Relaxed structures from a DFT study of N2O adsorbed on fluorinated anatase TiO2(101), with 5.2 terminal F and 5.2 bridging F per nm²

They can include metastable forms and reference structures, such as a clean host or a free molecule. Learned potentials proposed many of the starting structures, and made any amorphous part.

A slab (F24N2O85Ti48), relaxed in r2SCAN+rVV10 with the first 42 atoms held:
159
Lattice="11.3252 0 0 0 10.2475 0 0 0 32" pbc="T T F"
F 3.767 3.546 5.002
F 7.538 3.544 5.002
F 11.314 3.545 5
F 1.879 8.669 5.002
F 5.65 8.667 5.001
F 9.429 8.669 5.001
F 3.764 1.224 6.089
F 7.542 1.224 6.09
F 11.317 1.224 6.089
F 1.877 6.347 6.089
F 5.652 6.347 6.089
F 9.429 6.348 6.089
Ti 3.766 3.128 6.697
Ti 7.542 3.128 6.697
Ti 11.317 3.127 6.695
Ti 1.878 8.25 6.697
Ti 5.652 8.25 6.696
Ti 9.428 8.251 6.696
O 1.878 3.411 6.979
O 5.653 3.412 6.982
O 9.428 3.411 6.98
O 3.765 8.535 6.982
O 7.541 8.535 6.98
O 11.316 8.536 6.98
O 3.765 4.921 7.495
O 7.541 4.921 7.494
O 11.316 4.92 7.494
O 1.878 10.044 7.495
O 5.653 10.044 7.493
O 9.428 10.045 7.494
Ti 3.766 0.142 7.724
Ti 7.541 0.141 7.724
Ti 11.317 0.142 7.724
Ti 1.879 5.265 7.725
Ti 5.654 5.265 7.725
Ti 9.43 5.266 7.725
O 3.767 1.957 8.402
O 7.542 1.957 8.403
O 11.316 1.958 8.403
O 1.879 7.081 8.402
O 5.655 7.081 8.403
O 9.43 7.081 8.403
O 1.878 4.924 9.568
O 5.653 4.925 9.568
O 9.429 4.925 9.568
O 3.766 10.049 9.567
O 7.54 10.048 9.567
O 11.316 10.049 9.567
Ti 3.766 1.676 10.264
Ti 7.541 1.676 10.264
Ti 11.316 1.677 10.264
Ti 1.879 6.799 10.265
Ti 5.654 6.799 10.265
Ti 9.429 6.8 10.265
O 1.879 2.02 10.467
O 5.654 2.02 10.468
O 9.429 2.019 10.469
O 3.766 7.143 10.468
O 7.541 7.142 10.468
O 11.317 7.142 10.468
O 3.766 3.509 11.025
O 7.541 3.509 11.025
O 11.316 3.509 11.026
O 1.879 8.632 11.024
O 5.654 8.632 11.025
O 9.429 8.633 11.023
Ti 1.879 3.855 11.223
Ti 5.654 3.855 11.223
Ti 9.429 3.855 11.222
Ti 3.766 8.979 11.222
Ti 7.541 8.979 11.221
Ti 11.316 8.978 11.22
O 3.766 0.589 11.907
O 7.541 0.589 11.906
O 11.317 0.589 11.906
O 1.879 5.712 11.907
O 5.654 5.712 11.907
O 9.429 5.713 11.907
O 1.879 3.554 13.097
O 5.654 3.555 13.095
O 9.428 3.555 13.095
O 3.766 8.68 13.095
O 7.542 8.679 13.093
O 11.315 8.679 13.093
Ti 3.766 0.286 13.774
Ti 7.541 0.287 13.774
Ti 11.316 0.288 13.772
Ti 1.879 5.409 13.775
Ti 5.654 5.41 13.775
Ti 9.429 5.41 13.775
O 1.879 0.635 13.977
O 5.653 0.635 13.976
O 9.429 0.635 13.976
O 3.766 5.756 13.979
O 7.541 5.758 13.977
O 11.317 5.757 13.977
O 3.766 2.122 14.54
O 7.541 2.121 14.539
O 11.317 2.121 14.54
O 1.879 7.246 14.532
O 5.653 7.245 14.538
O 9.43 7.245 14.539
Ti 9.429 2.459 14.749
Ti 3.765 7.582 14.75
Ti 7.541 7.584 14.746
Ti 11.318 7.582 14.746
Ti 1.879 2.459 14.751
Ti 5.653 2.459 14.75
O 1.877 4.346 15.434
O 5.655 4.346 15.43
O 9.431 4.347 15.431
O 3.765 9.471 15.431
O 7.541 9.471 15.427
O 11.319 9.47 15.427
O 1.88 2.189 16.613
O 5.652 2.19 16.61
O 9.428 2.191 16.609
O 0 7.313 16.609
O 3.756 7.312 16.607
O 7.54 7.317 16.608
Ti 1.882 4.031 17.265
Ti 5.653 4.035 17.262
Ti 9.428 4.034 17.262
Ti 3.768 9.153 17.261
Ti 7.541 9.159 17.259
Ti 11.315 9.162 17.256
O 3.766 4.365 17.514
O 7.542 4.364 17.514
O 11.318 4.366 17.52
O 1.88 9.479 17.525
O 5.655 9.497 17.503
O 9.427 9.495 17.501
O 3.763 0.752 18.039
O 7.542 0.756 18.037
O 11.319 0.754 18.023
O 1.881 5.878 18.044
O 5.655 5.878 18.026
O 9.428 5.88 18.022
Ti 1.88 1.03 18.331
Ti 5.654 1.035 18.328
Ti 9.428 1.035 18.326
Ti 3.766 6.157 18.34
Ti 7.54 6.16 18.324
Ti 11.316 6.159 18.32
F 1.882 2.932 18.913
F 5.652 2.938 18.909
F 9.43 2.938 18.908
F 3.819 8.056 18.903
F 7.541 8.065 18.904
F 11.277 8.071 18.9
F 1.854 0.602 20.027
F 5.652 0.609 20.021
F 9.443 0.606 20.017
F 3.787 5.712 20.024
F 7.544 5.739 20.017
F 11.298 5.765 20.024
O 1.941 7.92 21.018
N 0.956 8.348 21.509
N 0.015 8.756 21.971

A slab (F24N2O85Ti48), relaxed in r2SCAN+rVV10 with the first 42 atoms held:
159
Lattice="11.3252 0 0 0 10.2475 0 0 0 32" pbc="T T F"
F 3.767 3.546 5.002
F 7.538 3.544 5.002
F 11.314 3.545 5
F 1.879 8.669 5.002
F 5.65 8.667 5.001
F 9.429 8.669 5.001
F 3.764 1.224 6.089
F 7.542 1.224 6.09
F 11.317 1.224 6.089
F 1.877 6.347 6.089
F 5.652 6.347 6.089
F 9.429 6.348 6.089
Ti 3.766 3.128 6.697
Ti 7.542 3.128 6.697
Ti 11.317 3.127 6.695
Ti 1.878 8.25 6.697
Ti 5.652 8.25 6.696
Ti 9.428 8.251 6.696
O 1.878 3.411 6.979
O 5.653 3.412 6.982
O 9.428 3.411 6.98
O 3.765 8.535 6.982
O 7.541 8.535 6.98
O 11.316 8.536 6.98
O 3.765 4.921 7.495
O 7.541 4.921 7.494
O 11.316 4.92 7.494
O 1.878 10.044 7.495
O 5.653 10.044 7.493
O 9.428 10.045 7.494
Ti 3.766 0.142 7.724
Ti 7.541 0.141 7.724
Ti 11.317 0.142 7.724
Ti 1.879 5.265 7.725
Ti 5.654 5.265 7.725
Ti 9.43 5.266 7.725
O 3.767 1.957 8.402
O 7.542 1.957 8.403
O 11.316 1.958 8.403
O 1.879 7.081 8.402
O 5.655 7.081 8.403
O 9.43 7.081 8.403
O 1.878 4.925 9.567
O 5.653 4.925 9.567
O 9.429 4.925 9.568
O 3.766 10.049 9.567
O 7.54 10.048 9.568
O 11.316 10.049 9.567
Ti 3.766 1.676 10.264
Ti 7.542 1.675 10.264
Ti 11.316 1.676 10.264
Ti 1.879 6.8 10.265
Ti 5.654 6.8 10.265
Ti 9.429 6.8 10.265
O 1.879 2.019 10.468
O 5.654 2.019 10.468
O 9.429 2.019 10.469
O 3.766 7.143 10.468
O 7.542 7.143 10.468
O 11.316 7.143 10.468
O 3.766 3.509 11.023
O 7.541 3.508 11.024
O 11.316 3.509 11.024
O 1.879 8.633 11.025
O 5.654 8.632 11.026
O 9.429 8.633 11.026
Ti 1.878 3.854 11.221
Ti 5.654 3.854 11.22
Ti 9.429 3.855 11.222
Ti 3.766 8.979 11.222
Ti 7.542 8.979 11.222
Ti 11.316 8.979 11.222
O 3.766 0.589 11.907
O 7.542 0.588 11.908
O 11.316 0.589 11.907
O 1.879 5.713 11.906
O 5.655 5.713 11.906
O 9.428 5.713 11.907
O 1.879 3.555 13.093
O 5.653 3.555 13.093
O 9.429 3.556 13.095
O 3.766 8.679 13.095
O 7.542 8.678 13.097
O 11.316 8.679 13.095
Ti 3.766 0.286 13.775
Ti 7.542 0.285 13.775
Ti 11.316 0.286 13.775
Ti 1.879 5.411 13.774
Ti 5.654 5.411 13.772
Ti 9.429 5.41 13.775
O 1.879 0.634 13.977
O 5.654 0.633 13.977
O 9.429 0.632 13.979
O 3.767 5.759 13.976
O 7.542 5.759 13.977
O 11.316 5.758 13.976
O 3.767 2.122 14.539
O 7.541 2.122 14.532
O 11.316 2.122 14.538
O 1.879 7.245 14.539
O 5.654 7.245 14.54
O 9.429 7.245 14.54
Ti 1.878 2.46 14.746
Ti 5.655 2.458 14.746
Ti 3.767 7.583 14.75
Ti 9.428 2.458 14.751
Ti 7.542 7.583 14.75
Ti 11.316 7.583 14.75
O 1.878 4.347 15.426
O 5.657 4.346 15.427
O 9.428 4.347 15.431
O 3.768 9.47 15.431
O 7.539 9.471 15.434
O 11.317 9.47 15.43
O 1.877 2.193 16.608
O 5.663 2.189 16.608
O 9.418 2.188 16.607
O 3.766 7.315 16.609
O 7.543 7.313 16.613
O 11.315 7.313 16.61
Ti 1.878 4.035 17.258
Ti 5.653 4.038 17.256
Ti 9.43 4.029 17.262
Ti 3.765 9.158 17.262
Ti 7.545 9.154 17.265
Ti 11.316 9.158 17.262
O 3.764 4.372 17.5
O 7.543 4.356 17.524
O 11.318 4.373 17.503
O 1.879 9.486 17.514
O 5.656 9.49 17.52
O 9.428 9.489 17.514
O 3.765 0.756 18.021
O 7.543 0.754 18.048
O 11.317 0.754 18.025
O 1.879 5.88 18.037
O 5.656 5.878 18.023
O 9.426 5.875 18.038
Ti 1.879 1.036 18.323
Ti 5.654 1.036 18.32
Ti 9.43 1.033 18.341
Ti 3.766 6.158 18.326
Ti 7.543 6.154 18.33
Ti 11.317 6.159 18.328
F 1.88 2.941 18.904
F 5.614 2.947 18.9
F 9.482 2.932 18.904
F 3.768 8.061 18.908
F 7.544 8.056 18.913
F 11.314 8.062 18.909
F 1.882 0.615 20.017
F 5.63 0.641 20.024
F 9.452 0.587 20.025
F 3.779 5.728 20.017
F 7.518 5.723 20.026
F 11.315 5.733 20.02
O 7.607 2.79 21.012
N 6.626 3.238 21.494
N 5.689 3.666 21.945
